Simulation summary

r2SCAN-D4//ωB97X-D3(BJ) gives the gas-phase dissociation GeClI → GeCl + I (remark: not checked against measurements) a bond dissociation energy at 0 K of 2.83 eV.

PBEsol on r2SCAN geometries predicts that Rh on Ni's site in amorphous Ni50Ta50 (mean over sites) (remark: the same calculation in r2SCAN missed its lab check; a learned potential made the glass; only 2 sites gave a value; sites were chosen for an easy hop of the host's atom) has an activation energy of the vacancy hop relative to Ni's own (barrier difference less binding) of -0.21 eV.

PBEsol ΔSCF on r2SCAN+rVV10 geometries predicts that a surface Si atom (bonded to 3 N, and to Cl of the adsorbate; 0.3 Å below the adsorbate-free surface's top heavy atom; Si-N 1.69 to 1.75 Å, Si-adsorbate Cl 2.17 Å) beside intact adsorbed AlCl3 on bare β-Si₃N₄ (0001) surface (coverage 0.67 per nm²) (remark: its lab check passed, but had no case like this; the surface is metastable, as it has a lower form; at best metastable, as a reacted form is lower) has a core-level Si 2p3/2 binding energy (from the vacuum level of the adsorbate-free surface, calibrated to one measured line) of 107.97 eV and a core-level Si 2p3/2 binding-energy shift (relative to the substrate's own line) of 1.24 eV.

r2SCAN+rVV10 predicts that the reaction Ru(tmm)(CO)3 → Ru(tmm)(CO)2* + CO (Ru(tmm)(CO)3 = tricarbonyl(trimethylenemethane)ruthenium) at a full inhibitor layer of trimethoxy(propyl)silane (bound by Si(nPr)(OMe)3 + H* → SiC5H13O2* + CH4O; 2.8 per nm²), less one molecule per cell, on a-SiO₂ (4.1 OH/nm²) (1.45 nm² cell) (remark: not checked against measurements; an unconfirmed saddle; one patch of a glass that a learned potential made; the slab has a lower form) has a transition-state energy (relative to the separated reactants) of 1.03 eV, an activation barrier (from the adsorbed state) of 1.87 eV and a shift of the transition-state energy by the inhibitor (inhibited less uninhibited surface, each at its best site) of 0.00 eV.

rev-vdW-DF2 predicts that scission of HN(CH₃)₂* into N(CH₃)₂* and H* on the (011) face of IrSi terminated by Si (axes b < a < c) (remark: this method missed its lab check) has an activation barrier from the adsorbed reactant of 0.75 eV and an energy of the transition state relative to the gas-phase reactant of -0.96 eV.

RPBE ΔSCF on r2SCAN+rVV10 geometries gives an F atom (bonded to C; one of 3 alike) of intact adsorbed CF3 on clean Ir(111) surface (coverage 0.98 per nm²) (remark: its lab check passed, but had no case like this) a core-level F 1s binding energy (from the Fermi level, calibrated to one measured line) of 685.55 eV.

HSE06-D3(BJ)//r2SCAN+rVV10 with a CCSD(T) cluster correction predicts that the etch step (*Si)GeCl3 + H(g) → *Si• + GeHCl3(g) (H• breaking the last Ge-Si back bond, from the Ge side) on Si(111), with one H on each top Si atom (1.15 nm² cell) (remark: this method missed its lab check on barriers; its electronic state is in doubt; semilocal DFT tends to lower or remove radicals' barriers; the saddle covers only a later part of the step; the saddle covers only part of the step) has a reverse barrier (from the adsorbed products) of 0.94 eV.

DLPNO-CCSD(T)/CBS//B3LYP-D4 plus ωB97M-V/SMD solvation predicts that neutral aqueous hydrolysis of SiF₃–OSiH₃ (a cluster mimicking SiO₂) at the Si–O bond (3 further explicit waters, in pure water, an alternative to the lowest path found, associative path) (remark: this method missed its lab check) has a Gibbs energy barrier at 25 °C (largest rise from the reactants or any minimum reached first) of 38.5 kJ/mol.

DFT (PBEsol) gives an isolated Co adatom on Cu(100) with 25% Al in the top layer (remark: not checked against measurements; the added element's arrangement is assumed) a hopping diffusion barrier in the easiest direction of 0.790 eV and a barrier for exchange with a surface atom of 0.793 eV.

HSE06 on r2SCAN geometries gives a Ga atom (bonded to 5 O; 2.66 Å from the defect) at interstitial H (charge +1; as a hydroxyl; nearest metals Ga at 2.3 Å, Ga at 2.7 Å, In at 2.8 Å, Zn at 2.9 Å and In at 3.0 Å) in a-InGaZnO₄ model prepared by cooling at 3 K/ps (remark: such values missed their lab check; a learned potential made the glass; includes a lasting rearrangement of the glass) a quadrupole coupling C_Q of ⁷¹Ga of 7.5 MHz.

RPBE//rev-vdW-DF2 gives CH₃C(C)CH adsorbed on Ru(0001) already carrying 3.9 N adatoms per square nanometre (1.02 nm² cell) (remark: the same calculation in rev-vdW-DF2 missed its lab check on clean surfaces; the layer rearranges into a higher form than its reference, and a lower one may exist; the search may have missed a lower arrangement of the layer) a formation energy (against CH4(g) and H2(g)) of 5.01 eV and a change in adsorption energy from the clean surface (positive if weaker) of 0.71 eV.

RPBE//rev-vdW-DF2 predicts that the dissociation of adsorbed CH₃NH into adsorbed CH₂NH and H on the N/Ti-terminated TiN(100) surface (remark: not checked against measurements) has a reaction energy (each species adsorbed separately) of 1.12 eV.

r2SCAN meta-GGA predicts that the 180° domain wall on (100) in polar orthorhombic (Pca21) Hf0.5Zr0.5O2 (with the tetragonal pattern kept and the polar layers shifted by half a cell, cations ordered in planes that alternate along c, at -3% biaxial strain across the polar axis) (remark: not checked against measurements) has a wall energy of 533.6 mJ/m², a barrier for the whole wall to move one step (with oxygen staying in its cation tetrahedron) of 6.4 mJ/m² and a change in polarization across the wall (with oxygen staying in its cation tetrahedron) of 124.7 μC/cm².

ωB97X-D3(BJ) gives gaseous WF(OH)⁺ (quartet, cation of: fluoro(hydroxo)tungsten) a zero-point energy of 0.421 eV.

r2SCAN meta-GGA predicts that GaAs (space group F-43m) doped with 8.1×10²⁰ cm⁻³ C occupying 3.7% of the As sublattice (periodic array of neutral dopants, at the undoped r2SCAN lattice, no spin-orbit coupling) (remark: the same calculation in HSE06 missed its lab check) has a calculated change in the band gap on doping (between the host-like band edges) of -0.231 eV.

PBEsol on r2SCAN geometries predicts that slip by 1/3[2-1-10] on (01-12) in Al2O3 in R-3c (between atomic planes 1.35 Å apart) (remark: not checked against measurements; a relaxation didn't converge; the crystal came apart on this path, so it's no barrier to slip) has a unstable stacking fault energy (relaxed only along the normal) of 4388 mJ/m².

r2SCAN+rVV10 predicts that Ga₀.₇₅Sc₀.₂₅N in the flat-layer P6_3/mmc-type hexagonal structure (planarity imposed), 16.7% of cation sites occupied by Lu (stress-free, one quasi-random Ga28Sc12Lu8N48 cell) has an effective coordination number of Ga of 3.9, a mean bond length of Ga of 2.007 Å, an effective coordination number of Lu of 4.8, a mean bond length of Lu of 2.205 Å, an effective coordination number of Sc of 4.7 and a mean bond length of Sc of 2.135 Å.

HSE06-D3(BJ)//r2SCAN+rVV10 gives the reaction Cl* + SiH4 → H* + SiH3Cl on Cl-covered Si₀.₅Ge₀.₅(100)-(2×1) in which both atoms of every dimer carry one Cl each (1.22 nm² cell) (remark: not checked against measurements; one random arrangement of the alloy) a reaction energy (from the separated reactants to the adsorbed products) of -0.26 eV and a reaction energy (from the separated reactants to the separated products) of -0.19 eV.

r2SCAN meta-GGA predicts that interstitial molecular O₂ in amorphous In-Ga-Zn-O with In:Ga:Zn of 2:1:2 (at a site beside a void where it rests at charge 0 as a triplet O2 molecule, with O bonded to no metal, and O bonded to Zn at 2.32 Å) (remark: a learned potential made the glass; not checked against measurements, and a related check on crystals missed; one site in one model; includes a lasting rearrangement of the glass) has an effective correlation energy U of 0.22 eV.

r2SCAN meta-GGA predicts that an O atom (bonded to 2 In and 2 Zn; 3.64 Å from the defect) at an O vacancy (charge 0; the missing O was bonded to 1 In and 3 Zn; nearest metals Zn at 1.7 Å, In at 1.9 Å, Zn at 1.9 Å, Zn at 2.2 Å and Zn at 3.0 Å) in amorphous In-Zn oxide (In:Zn = 1:3) (remark: such values missed their lab check; a learned potential made the glass; it may ionize in a larger cell) has a quadrupole coupling C_Q of ¹⁷O of 3.56 MHz and a field-gradient asymmetry η of 0.33.

ωB97M-V//ωB97X-D3(BJ) gives the gas-phase ion-pair formation e⁻ + Ta(NEtMe)2 → Ta(NEtMe)⁻ + NEtMe⁺ (rearranged) + e⁻ (remark: not checked against measurements) a thermochemical threshold energy at 0 K of 8.94 eV.

HSE06 on r2SCAN+rVV10 geometries gives Sr-substituted polar orthorhombic HfO₂ with Sr on 3.12% of cation sites and 1.56% of the O sites vacant to compensate it (clamped to the polar phase's (001) plane at 0% biaxial strain, in its own lowest orientation, one quasi-random Hf31SrO63 cell) (remark: not checked against measurements) a calculated band gap (counting any defect levels) of 5.3 eV.

optB88-vdW//rev-vdW-DF2 gives the splitting of adsorbed COOH into adsorbed CO₂ and one hydrogen adatom on the silicon-terminated (101̄1) plane of hexagonal MoSi₂ (remark: not checked against measurements; the surface itself rearranges) a reaction energy (each species adsorbed separately) of -0.27 eV.

PBE0-D3(BJ) predicts that the gas-phase reaction Mg(CF3)Cl → MgCl + CF3 has a Mg-C distance to the leaving ligand in the reactant of 2.133 Å, a total Wiberg-Mayer bond order to the leaving ligand of 0.45, a relaxed force constant of the bond that breaks of 154 N/m, a Bader charge on the leaving ligand in the reactant of -0.80 e and an electronic dissociation energy to unrelaxed fragments of 284 kJ/mol.

r2SCAN-D4//PBE0-D3(BJ) predicts that the gas-phase reaction Zn(NEtMe)2 + NH3 → Zn(NH2)(NEtMe) + HNEtMe (remark: not checked against measurements) has a reaction enthalpy at 298 K of -0.3 kJ/mol.

B3LYP-D4/C-PCM predicts that the TS3 structure on the aqueous-phase pathway for Si–O scission of Si(OSiH₃)F₂-OSiH₃ (a molecular model of SiO₂) by the H₂F₃⁻ anion (3 further explicit waters, etchant at 1 mol/L, associative path; at this point: H transfer) has a Si-O distance (bond to the leaving group) of 1.845 Å and a magnitude of the imaginary frequency of 467 cm-1.

DFT (PBEsol) gives the hcp Ru(0001) / P63/mmc Al3Ir(11-20) junction (listed from the bottom up, matched at 17:2 surface cells, strained by up to 2.5%, each crystal's close-packed rows turned from the last one's by 9°) (remark: the same calculation in r2SCAN missed its lab check; an idealized interface) a work of adhesion (between the lower Ru and the upper Al3Ir) of 4.29 J/m².

ωB97M-V//ωB97X-D3(BJ) gives the dissociation of gaseous Bi(SiH₃)₃⁻ into Bi(SiH₃)₂ and SiH₃⁻ (remark: not checked against measurements) a dissociation energy at 0 K of 1.24 eV.

HSE06 hybrid DFT predicts that t-ZrO₂:Tm (P42/nmc) with 12.5% Tm on the cation sublattice and 3.12% charge-compensating V_O on the O sublattice (stress-free, one quasi-random Zr28Tm4O62 cell) (remark: not checked against measurements; 4f levels left out) has a calculated band gap (counting any defect levels) of 5.6 eV.

r2SCAN-D4//ωB97X-D3(BJ) predicts that gaseous OsS2 (name: osmium disulfide) (remark: the singlet is spin-contaminated, so the true gap is probably about twice this) has an electronic energy of the singlet relative to the triplet of 0.18 eV.

optB88-vdW//r2SCAN+rVV10 gives the reaction [C2H3O2]* + HfCp(NMe2)3 → NMe2* + [C2H3O2]Hf(C5H5)(NMe2)2* (HfCp(NMe2)3 = (cyclopentadienyl)tris(dimethylamido)hafnium) at a full inhibitor layer of acetic acid (bound by AcOH → C2H3O2* + ½ H2; 7.4 per nm²), less one molecule per cell, on clean W(110) surface (1.48 nm² cell) (remark: not checked against measurements; from a constrained structure, not a true saddle) a transition-state energy (relative to the separated reactants) of 6.00 eV and an activation barrier (from the adsorbed state) of 6.67 eV.

LAK gives IrZr₂ in I4/mcm (r2SCAN structure) (remark: the lattice has imaginary phonons at 295 K in one or more functionals) a product ρλ of resistivity and mean free path (constant mean free path, along a) of 14.3 ×10⁻¹⁶ Ω m², a product ρλ of resistivity and mean free path (constant mean free path, along c) of 14.3 ×10⁻¹⁶ Ω m² and a product ρλ of resistivity and mean free path (constant mean free path, from the conductivity's mean over directions) of 14.3 ×10⁻¹⁶ Ω m².